First-principles data

BaSnS2 (No. 31)
functional: r2SCAN + spin-orbit coupling
magnitude of the valence-band spin splitting: 0.00 meV
CB spin splitting: 26 meV

Li6OF4 (No. 63)
functional: r2SCAN + spin-orbit coupling
magnitude of the valence-band spin splitting: 0.00 meV
k-linear spin-splitting coefficient of the valence band: 0.00 eV Å
CB spin splitting: 0.00 meV
SOC-induced spin-splitting parameter α (conduction band): 0.00 eV Å

Na4TlBr5 (No. 71)
functional: r2SCAN + spin-orbit coupling
magnitude of the valence-band spin splitting: 0.00 meV
k-linear spin-splitting coefficient of the valence band: 0.00 eV Å
CB spin splitting: 0.00 meV
SOC-induced spin-splitting parameter α (conduction band): 0.00 eV Å

Na2ZrF6 (No. 14)
functional: r2SCAN + spin-orbit coupling
magnitude of the valence-band spin splitting: 0.00 meV
k-linear spin-splitting coefficient of the valence band: 0.00 eV Å
CB spin splitting: 0.00 meV
SOC-induced spin-splitting parameter α (conduction band): 0.00 eV Å

H2Te2O3F4 (Fdd2)
functional: r2SCAN + spin-orbit coupling
magnitude of the valence-band spin splitting: 1 meV
CB spin splitting: 16 meV
SOC-induced spin-splitting parameter α (conduction band): 0.10 eV Å

Na4SrSi2Te6 (No. 5)
functional: r2SCAN + spin-orbit coupling
magnitude of the valence-band spin splitting: 21 meV
k-linear spin-splitting coefficient of the valence band: 0.17 eV Å
CB spin splitting: 3 meV

Zn2AlAsO6 (No. 15)
functional: r2SCAN + spin-orbit coupling
magnitude of the valence-band spin splitting: 0.00 meV
k-linear spin-splitting coefficient of the valence band: 0.00 eV Å
CB spin splitting: 0.00 meV
SOC-induced spin-splitting parameter α (conduction band): 0.00 eV Å

Rb3HPo (No. 221)
functional: r2SCAN + spin-orbit coupling
magnitude of the valence-band spin splitting: 0.00 meV
k-linear spin-splitting coefficient of the valence band: 0.00 eV Å
CB spin splitting: 0.00 meV
SOC-induced spin-splitting parameter α (conduction band): 0.00 eV Å

Nb2Rh2InSb (No. 122)
functional: r2SCAN + spin-orbit coupling
magnitude of the valence-band spin splitting: 0.00 meV
k-linear spin-splitting coefficient of the valence band: 0.06 eV Å
CB spin splitting: 0.00 meV

NaIBr4 (No. 15)
functional: r2SCAN + spin-orbit coupling
magnitude of the valence-band spin splitting: 0.00 meV
k-linear spin-splitting coefficient of the valence band: 0.00 eV Å
CB spin splitting: 0.00 meV
SOC-induced spin-splitting parameter α (conduction band): 0.00 eV Å

ZrF4 (No. 68)
functional: r2SCAN + spin-orbit coupling
magnitude of the valence-band spin splitting: 0.00 meV
k-linear spin-splitting coefficient of the valence band: 0.00 eV Å
CB spin splitting: 0.00 meV
SOC-induced spin-splitting parameter α (conduction band): 0.00 eV Å

C10H4F2 (No. 14)
functional: r2SCAN + spin-orbit coupling
magnitude of the valence-band spin splitting: 0.00 meV
k-linear spin-splitting coefficient of the valence band: 0.00 eV Å
CB spin splitting: 0.00 meV
SOC-induced spin-splitting parameter α (conduction band): 0.00 eV Å

MgAl2SnO6 (R3)
functional: r2SCAN + spin-orbit coupling
magnitude of the valence-band spin splitting: 7 meV
CB spin splitting: 0.00 meV

MgRh2SnO6 (No. 146)
functional: r2SCAN + spin-orbit coupling
magnitude of the valence-band spin splitting: 75 meV
CB spin splitting: 5 meV
SOC-induced spin-splitting parameter α (conduction band): 0.13 eV Å

K3Bi2PaO9 (P-3m1)
functional: r2SCAN + spin-orbit coupling
magnitude of the valence-band spin splitting: 0.00 meV
k-linear spin-splitting coefficient of the valence band: 0.00 eV Å
CB spin splitting: 0.00 meV
SOC-induced spin-splitting parameter α (conduction band): 0.00 eV Å

ZnPt3O6 (No. 65)
functional: r2SCAN + spin-orbit coupling
magnitude of the valence-band spin splitting: 0.00 meV
k-linear spin-splitting coefficient of the valence band: 0.00 eV Å
CB spin splitting: 0.00 meV
SOC-induced spin-splitting parameter α (conduction band): 0.00 eV Å